Simulation summary

When the (11-20) surface of KIrS2 (P-3m1) (14.7 Å film) is calculated with MS-PBEl (remark: doubtful: it includes the strain energy of another functional's geometry), the surface energy σ is 0.75 J/m2. When Zr2ZnIn (No. 123) is calculated with PBEsol (remark: without LO-TO splitting), the highest optical phonon frequency at Γ is 204 cm-1. When a sheet of NbS2Br2 (No. 12) (3 layers) is calculated with HSE06+D3, the electron affinity is 3.68 eV. When a neutral Cu interstitial defect in RbIrPoO6 (No. 149) (27-atom cell) is calculated with B3LYP, the theoretical largest gap near EF is 0.822 eV, the theoretical energy gap between occupied and unoccupied states is 0.822 eV, the total magnetization of the cell is 5 Bohr magnetons and the maximum site-projected spin moment is 0.889 Bohr magnetons. We ran PBEsol on a neutral Li interstitial defect in cotunnite-type MnF2 (24-atom cell) (remark: not the ground state; doubtful: the moment doesn't fit the electron count, so bands are partly filled on this k-mesh) and found that its theoretical largest gap near EF is 1.278 eV and its theoretical energy gap between occupied and unoccupied states is 0.000 eV. When undoped MnF2 (rutile, P42/mnm) is measured, the band gap is 9.0 eV. We ran HSE06 on a (001) slab of ScNb2O6 (No. 14) (8.5 Å film) and found that its theoretical band gap is 0.00 eV. When a substitutional Fe impurity at the Ga site in Mn3GaN (No. 221) (1 in 7) is calculated with HSE06, the density of states N(E) averaged over approximately EF ± 0.4 eV is 0.270 states/eV per atom, the spin polarization near the Fermi level is -21.31 %, the total magnetization of the cell is 84.46 Bohr magnetons and the maximum site-projected spin moment is 3.808 Bohr magnetons. When a (110) film of Fe4PtNi (about 8 Å thick (on the ordered crystal's own axes)) is calculated with PBEsol, the WF is 5.03 eV. We ran PBEsol on a (10-10) slab of Rb2NaIrBr6 (No. 164) (19.1 Å film) and found that its IP is 4.80 eV. When CrFe5Al4 (P4/mmm) is calculated with PET-OMat-S (machine-learned potential), the elastic tensor component C44 is 133.4 GPa, the Poisson's ratio (Voigt–Reuss–Hill average) is 0.272, the vL (polycrystal) is 6.991 km/s, the polycrystalline transverse sound velocity is 3.913 km/s and the Debye temperature from elastic constants is 572.7 K. When the (100) surface of Ta4CoSi (I422) (9.2 Å film) is calculated with PBEsol, the WF is 3.75 eV. We ran r²SCAN on a (001) slab of Ta3Ga2N (No. 213) (7.0 Å film) and found that its mean nearest-neighbour distance is 2.258 Å, its height difference between the highest and lowest nuclei in the film is 6.238 Å and its shortest interatomic distance is 1.956 Å. When a (110) slab of Pb2CdSeTe2 (No. 12) (8.3 Å film) is calculated with r²SCAN, the surface energy σ is 0.20 J/m2. When a substitutional Pt impurity at the Pd site in ScPdP (No. 157) (1 in 9) is calculated with r²SCAN, the substitution energy E_sub is -0.08 eV. We ran r²SCAN on a (110) slab of Ca2LaRh (No. 63) (11.2 Å film) and found that its WF is 2.81 eV. We ran r²SCAN on Y3Au2Ge4 (No. 12) and found that its unit-cell parameter a is 10.81 Å, its b-axis lattice constant is 4.373 Å, its cell length c is 8.308 Å, its D_calc is 8.240 g/cm3, its mean nearest-neighbour distance is 2.657 Å and its conventional unit-cell parameter β is 102.6 degrees. We ran SevenNet-l3i5 (machine-learned potential) on Ag3Sn4 (No. 12) and found that its enthalpy of formation is 0.02 eV atom⁻¹. When ordered BaSn0.75Ge2.25 (No. 8) is calculated with r²SCAN, the density of states N(E) averaged over approximately EF ± 0.4 eV is 0.385 states/eV per atom, the VRH shear modulus G is 28.04 GPa, the Hill Young's modulus EH is 68.31 GPa, the energy of mixing ΔE_mix (reference states: BaGe3 and BaSn3, both in space group I4/mmm) is 2.895 meV/atom, the Poisson's ratio (Voigt–Reuss–Hill average) is 0.218 and the vL (polycrystal) is 3.579 km/s. When a substitutional P impurity at the Se site (site 3 of 7) in ordered GaTe0.125Se0.875 (No. 1) (1 in 14) is calculated with rVV10 (remark: doubtful: the moment doesn't fit the electron count, so bands are partly filled on this k-mesh), the total magnetization of the cell is 0.549 Bohr magnetons and the maximum site-projected spin moment is 0.061 Bohr magnetons. We ran r²SCAN on a substitutional Hf impurity at the Nb site in NbVSb4 (No. 8) (1 in 6) and found that its unit-cell parameter a is 10.18 Å, its b-axis lattice constant is 3.651 Å, its cell length c is 8.268 Å, its ⟨d⟩ from the doped site to its 9 NNs is 2.955 Å and its change in average atomic volume is 0.662 %. We ran LDA on Ge substituting for As (next to 2 As and 8 V) in V5As3 (C2/c) (1 in 12) (remark: doubtful: the average over energy may be far from the value at the Fermi level itself, and can even change the other way) and found that its density of states N(E) averaged over approximately EF ± 0.4 eV is 0.777 states/eV per atom. We ran OFR2 on FeCo2Al3 (No. 123) and found that its density of states N(E) averaged over approximately EF ± 0.2 eV is 0.560 states/eV per atom, its spin polarization near the Fermi level is -53.30 % and its maximum site-projected spin moment is 0.468 Bohr magnetons. When a (010) slab of Cu2ZnSiSSe3 (No. 8) (15.4 Å film) is calculated with HSE06, the IP is 6.03 eV. When Zr substituting for Ti in Ruddlesden–Popper Sr3Ti2O7 (I4/mmm) (1 in 8) is calculated with ωB97X, the theoretical largest gap near EF is 8.612 eV and the theoretical energy gap between occupied and unoccupied states is 8.612 eV. As measured, undoped Sr3Ti2O7 (layered perovskite, I4/mmm) has a band gap of 3.2 eV.